| formula | symmetry | method | remark | ΔH_mix relative to SiSn (Fm-3m) and SiGe (Fm-3m) [meV/atom] |
|---|---|---|---|---|
| Si4SnGe3 | Pm-3m | GFN1-xTB (tight binding) | doubtful: the cell and its end members may not have kept one structure | -68.89 |